Q: What does r2SCAN+rVV10 give for Ca2Cd2As2S in R-3m?
A: The shear modulus is 36 GPa and the Young's modulus is 89 GPa.

Q: What does DFT (r2SCAN) give for Zr2Ti2WC5 in C2/m?
A: The shear modulus is 196 GPa and the Young's modulus is 474 GPa.

Q: What does DFT (r2SCAN) give for NH4In4I5 in P-4?
A: The shear modulus is 5 GPa and the Young's modulus is 14 GPa.

Q: What does DFT (r2SCAN) give for Al3Ga6InMg5Te20 in C2, #5?
A: The shear modulus is 16 GPa and the Young's modulus is 41 GPa.

Task: estimate the DFT (r2SCAN) result for SiTa2W in P4_2/nbc, #133.
Answer: shear modulus 124 GPa and Young's modulus 318 GPa

Task: estimate the DFT (r2SCAN) result for N2NaW in P6_3/mmc, #194.
Answer: shear modulus 96 GPa and Young's modulus 245 GPa

Q: What does DFT (r2SCAN) give for As4Si4Ti3W in P4mm, #99?
A: The shear modulus is 103 GPa and the Young's modulus is 250 GPa.

Task: estimate the DFT (r2SCAN) result for GeNi2Zn in Fm-3m, #225.
Answer: shear modulus 42 GPa and Young's modulus 118 GPa